DFT (LDA) predicts that a neutral Al-on-As antisite (site 3 of 6) in InGa4AlAs6 (P3m1) (36-atom cell, from the pure elements) (remark: doubtful: it includes the strain energy of another functional's geometry) has a formation enthalpy of 2.21 eV. DFT-PBE gives a neutral In_P center (next to 1 Al and 3 In) in In3Al2P2As3 (Cm, #8) (30-atom cell) an avg. 1NN radial relaxation around the defect (+ outward, − inward) of 0.192 Å and a max. displacement of host atoms of 0.333 Å. SevenNet-0 (machine-learned potential) gives Y4TaSbNb2O16 (C2, #5) a bulk modulus K of 138 GPa. DFT-PBE gives ordered InBr0.5I0.5 (110) (Amm2, #38) (9.8 Å film) an electron affinity (EA) of 3.44 eV.